Simulation summary

[revPBE] MgPb3Se4 (Pm-3m) (remark: doubtful: it includes the strain energy of another functional's geometry): formation energy referenced to the Fm-3m phases of PbSe and MgSe = 83.49 meV atom⁻¹